DFT results

| Crystal | Symmetry | Functional | Remark | Magnetic moment [μ_B/atom] | lab value |
|---|---|---|---|---|---|
| copper bismuth sulfide Cu3Bi2S2 | #199 | r2SCAN+rVV10 | - | 0.00 | - |
| stishovite (SiO2) | P42/mnm | HSE06 | - | 0.00 | - |
| MnGe | P63/mmc | r2SCAN | - | 1.53 | MnGe (B20, P213): saturation moment per atom = 0.95 μB (in a saturating field, 5 K, approximate; field-induced technical saturation above about 13 T, helimagnet, magnetization curves) |
| chromium rhenium boride CrReB4 | #51 | r2SCAN | - | 0.00 | - |
| intermetallic Sr5In4 | #62 | r2SCAN | the magnetic order is undecided | 0.03 | - |
| HgSbAs | #160 | r2SCAN+D4 | - | 0.00 | - |
| BaSrCaONF | #62 | HSE06 | - | 0.00 | - |
| orthorhombic LiMgN | - | optB86b-vdW | - | 0.00 | - |
| scandium hafnium palladium silicide Sc2Hf4Pd16Si7 | #123 | LDA | - | 0.00 | - |
| vanadium carbide V3C2 | #63 | PBEsol | - | 0.00 | - |
| KY2PS2 | #164 | r2SCANh | - | 0.00 | - |
| KNb7Bi2 | P4/nmm | r2SCAN+rVV10 | - | 0.00 | - |
| spinel CaY2S4 | - | r2SCAN | - | 0.00 | - |
| magnesium cadmium zinc oxide Mg2CdZnO4 | #121 | HSE06 | - | 0.00 | - |
| sodium tin telluride NaSnTe | #164 | r2SCAN+rVV10 | - | 0.00 | - |
| rubidium scandium hafnium telluride RbScHf2Te6 | #162 | r2SCAN+rVV10 | - | 0.00 | - |